Calculated properties

## InGaZnO4 in the amorphous state, O atom (neighbours Ga at 1.83 Å (which has 3 O), Ga at 1.92 Å (5 O), In at 2.17 Å (5 O); 2.92 Å from the defect) at an O vacancy holding one H (charge 0; as H on metal; the missing O was bonded to 1 Ga and 3 Zn; nearest metals Zn at 1.7 Å, Zn at 1.9 Å, Ga at 2.1 Å, Zn at 2.2 Å and In at 3.4 Å)
HSE06 on r2SCAN geometries results
remark: not checked against measurements; a learned potential made the glass; it may ionize in a larger cell; this form is never the stable one in HSE06
one-third of the trace of the ¹⁷O hyperfine tensor: -40.9 MHz
smallest-magnitude ¹⁷O A-tensor principal component: -34.8 MHz
¹⁷O HFC tensor principal value of intermediate magnitude: -35.1 MHz
largest-magnitude principal component of the oxygen-17 hyperfine interaction: -52.8 MHz

## amorphous oxide of Ga and Zn in the atomic ratio 1:2, O atom (neighbours Ga at 1.84 Å (which has 3 O), Ga at 1.94 Å (5 O), Zn at 2.12 Å (4 O); 2.99 Å from the defect) at an O vacancy (charge +1; the missing O was bonded to 3 Ga and 1 Zn; nearest metals Ga at 1.7 Å, Ga at 1.9 Å, Ga at 2.3 Å, Zn at 2.4 Å and Ga at 3.1 Å)
HSE06 on r2SCAN geometries results
remark: not checked against measurements; a learned potential made the glass; this form is never the stable one in HSE06
one-third of the trace of the ¹⁷O hyperfine tensor: -23.8 MHz
smallest-magnitude ¹⁷O A-tensor principal component: -12.6 MHz
¹⁷O HFC tensor principal value of intermediate magnitude: -13.3 MHz
largest-magnitude principal component of the oxygen-17 hyperfine interaction: -45.4 MHz

## amorphous oxide of In and Ga in the atomic ratio 1:2, O atom (neighbours In at 2.04 Å (which has 4 O), In at 2.11 Å (4 O), In at 2.24 Å (6 O); 3.38 Å from the defect) at an O vacancy holding one H (charge 0; as H on metal; the missing O was bonded to 1 In and 2 Ga; nearest metals Ga at 1.8 Å, In at 2.2 Å, Ga at 2.3 Å, Ga at 3.3 Å and Ga at 3.7 Å)
r2SCAN results
remark: not checked against measurements; a learned potential made the glass; this form is never the stable one in HSE06
one-third of the trace of the ¹⁷O hyperfine tensor: -70.0 MHz
smallest-magnitude ¹⁷O A-tensor principal component: -51.0 MHz
¹⁷O HFC tensor principal value of intermediate magnitude: -51.0 MHz
largest-magnitude principal component of the oxygen-17 hyperfine interaction: -108 MHz